[r²SCAN] BaPdBiSb (P21/m), neutral Pd interstitial, 32-atom cell, from the pure elements (remark: doubtful: it includes the strain energy of another functional's geometry): ΔE_f = 0.0 eV
[HSE06] Pt3K6Ge2C16N18 (P1), far pair: computed maximum gap around the Fermi energy = 1.548 eV, computed HOMO-LUMO gap = 1.548 eV, pair interaction energy (negative = attractive) = -0.712 eV
[HSE06] Ge2Si (Pmm2), Al incorporated on the Si sublattice (Al(Si)) (site 1 of 4), 1 in 16: computed maximum gap around the Fermi energy = 0.783 eV, computed HOMO-LUMO gap = 0.000 eV
[r²SCAN] Al12NbZr3 (P4mm), neutral Zr vacancy (V(Zr)) (site 1 of 3), 64-atom cell, from the pure elements: ΔE_f = 2.8 eV
[r²SCAN] B5SbAs4 (R3m), (11-20) face, 6.9 Å film: E_vac − E_VBM = 5.3 eV
[mBEEF] IrCa2B (R3m), neutral Ir vacancy (V(Ir)), 28-atom cell, from the pure elements (remark: doubtful: it includes the strain energy of another functional's geometry): ΔE_f = 2.0 eV
[r²SCAN] Ga4NiCo2Ir (R-3m), (11-20) face, 8.2 Å film: specific surface energy = 1.4 J/m²
[r2SCAN+rVV10] VCr3InTe8 (R3m), neutral Te vacancy (Vac(Te)) (next to 3 Cr and 1 In), 26-atom cell, from the pure elements (remark: doubtful: it includes the strain energy of another functional's geometry): ΔE_f = 2.2 eV
[LDA] HgKC2N2I (Cmcm), Ga incorporated on the Hg sublattice (Ga(Hg)), 1 in 6: computed HOMO-LUMO gap = 0.000 eV
[PBEsol+DMFT] GaCr3N (R-3m), Si incorporated on the Ga sublattice (Si(Ga)), 1 in 7: largest persistent d-electron local moment in the paramagnet = 0.783 μ_B, maximum instantaneous local moment of a d shell = 2.164 μ_B
[r²SCAN] AgSbH5F (I4mm): calculated density = 3.871 g/cm³, average nearest-neighbour interatomic distance = 1.857 Å, a-axis length = 5.179 Å, c = 8.112 Å, average distance from F to the nearest atom = 2.036 Å, average distance from H to the nearest atom = 1.829 Å
[PET-OMAD-S (machine-learned potential)] W3Ta2 (P4/mmm), (001) face, 8.0 Å film: specific surface energy = 4.4 J/m²
[HSE06] ZnCdSe2 (Pmn21): volume = 27 Å³ per atom
[MGGAC] MgBa2B2S6 (C2/m), (100) face, 9.9 Å film: electron affinity (EA) = 2.1 eV
[N12] Rh3La2Ge (R-3m), As incorporated on the Ge sublattice (As(Ge)), 1 in 4 (remark: doubtful: it includes the strain energy of another functional's geometry): substitution energy E_sub = -0.1 eV
[OFR2] Pt2Sn3S10 (C2/m): computed maximum gap around the Fermi energy = 1.421 eV, computed HOMO-LUMO gap = 1.421 eV